Formula; Symmetry; Functional; Volume [Å^3/atom]
PbSiGe2; C2/m; r2SCAN meta-GGA; 26.1